Calculated properties

CaMgSn₂O₆ (R3, #146) | vdW-DF3-opt2 | energy of mixing from CaSnO3 and MgSnO3 in the R-3 structure: 11.70 meV/atom
Ba₂SrIn₂As₄ (P1̄, #2), Ge_As (3-fold site), sublattice concentration 1/16 | r²SCAN | substitution energy: 1.29 eV
Hf₄SiN₃ (P6₃/mmc, #194), Cᵢ×, 48-site supercell | v2-sregTM | density of states within about 0.4 eV of the Fermi level: 0.309 states/eV per atom
ZrS2 (Fd-3m) | r²SCAN | energy of formation: -1.80 eV per atom [experiment: ZrS2 (α, P-3m1): formation enthalpy = -577.39 kJ/mol, or -1.9948 eV/atom (298 K)]
Ru₂RhCoAl₄ (R3m, #160), (112̄0) surface, 10.4 Å thick film | r²SCAN (remark: doubtful: it includes the strain energy of another functional's geometry) | surface energy: 2.46 J/m²
BaIr₄Si₄ (I4/m, #87) | r²SCAN | volume: 17.6 Å³ per atom
Zr₅FePt₂ (Pbam, #55), (100) surface, 7.2 Å thick film | LDA | work function: 2.76 eV
PbSn₄SeTe₄ (I4/mmm, #139) | rev-vdW-DF2 | volume: 33.1 Å³ per atom
Zr₄CoAg (P4/mmm, #123), (110) surface, 4.5 Å thick film | GGA-PBEsol | mean distance to the nearest neighbour: 2.613 Å | distance between the film's outermost nuclei: 2.232 Å | shortest distance between two atoms: 2.427 Å
Mg₂Rh, (110) thin film, approx. thickness 11 Å, In instead of the outermost Mg | rMS-RPBEl | density of states within about 0.2 eV of the Fermi level: 0.498 states/eV per atom
KH₃O₂ (P2₁/c, #14), V_O× (3-fold site), 24-site supercell | RS-DDH | theoretical widest gap near the Fermi level: 7.745 eV | theoretical gap between filled and empty levels: 7.745 eV
TeI₄ (P1̄, #2), V_I× (site 4 of 4), 30-site supercell | optB88-vdW | theoretical widest gap near the Fermi level: 0.314 eV | theoretical gap between filled and empty levels: 0.172 eV
Mo2SeTe3 (Cm), sheet, 2 layers | HSE | theoretical smallest direct gap: 1.291 eV | hole mass (harmonic mean over directions): 0.616 m_e
Mg₂Sn₅ (P4/mbm, #127) | PET-MAD-S 1.6 (machine-learned potential) | lowest optical phonon at the zone centre (negative if imaginary): 33.09 cm⁻¹
AgTeF₆ (Fm3̄m, #225), V_Ag×, 32-atom supercell, referenced to the pure elements | r2SCAN+SOC | defect formation energy: 0.54 eV
Hf2Zr3Sb3 (P63/mcm) | r2SCAN+D3(BJ)-ATM | density of states within about 0.4 eV of the Fermi level: 0.785 states/eV per atom